First-principles data

Ca2PdIn in P4/mmm was studied in rev-vdW-DF2, where its calculated electronic band gap equals 0.0 eV.
Within PBEsol, Cr3MnIn2 in P4mm (remark: doubtful) is found to have a calculated electronic band gap of 0.0 eV.
NaIn3P2Te2 in P-4m2 was studied in r2SCAN, where its calculated electronic band gap equals 0.7 eV.
Within HSE06, Ag3Co3SeS5 in Cm is found to have a calculated electronic band gap of 1.1 eV.